Simulation summary

crystal & space group & measured & theory & result \\
\hline
α-iron(III) oxide-hydroxide & - & refractive index = 2.4 (goethite, at 589 nm), size of the birefringence = 0.14 (goethite, at 589 nm, gamma minus alpha) & HSE06 & high-frequency dielectric constant 4.58; real part of the refractive index 2.14; birefringence 0.066; normal-incidence reflectance below the band gap 0.132; α$_{el}$ 4.53 Å³ per formula unit \\
Ba(PF$_{6}$)F & P$\bar{1}$ & - & r²SCAN & high-frequency dielectric constant 2.10; ionic dielectric constant ε$_{ion}$ 4.94; real part of the refractive index 1.45; birefringence 0.037; normal-incidence reflectance below the band gap 0.034; α$_{el}$ 7.77 Å³ per formula unit \\
In3CrS6 & R3 & - & r2SCAN and PBEsol+U & high-frequency dielectric constant 10.4; ionic dielectric constant ε$_{ion}$ 9.15; real part of the refractive index 3.23; birefringence 0.031; normal-incidence reflectance below the band gap 0.278; α$_{el}$ 37.8 Å³ per formula unit \\
LiMoS$_{2}$ & P$\bar{1}$ & - & HSE06 & high-frequency dielectric constant 11.4; real part of the refractive index 3.38; birefringence 1.480; normal-incidence reflectance below the band gap 0.296; α$_{el}$ 11.4 Å³ per formula unit \\